Computed values

[DFT-LDA] wurtzite AlN with La on 16.7% of the cation sites, (0001) film at +1% biaxial strain, one quasi-random Al40La8N48 cell, uniform polarization reversal through the layered hexagonal structure (remark: the same calculation in r2SCAN+rVV10 missed its lab check; real films switch at far lower fields): intrinsic coercive field from the maximum slope of the switching path, forward = 34.2 MV/cm, ideal coercive field from the steepest point of the switching energy profile, backward = 32.4 MV/cm
[r²SCAN on HSE06 geometries] low quartz (SiO₂), As–F defect pair (As_Si–F_O), charge -1, spin 1/2, about C1 symmetry, nucleus: O with 1 Si at 1.60 Å and 1 As at 1.83 Å, 1.83 Å from the atom with the most spin (remark: this charge is never the stable one; in a test radical the isotropic part was over 25% off the all-electron value): ¹⁷O hyperfine coupling (A_xx + A_yy + A_zz)/3 = -9.84 MHz, electron–nuclear dipolar coupling constant T for ¹⁷O (A∥ = A_iso + 2T) = -7.39 MHz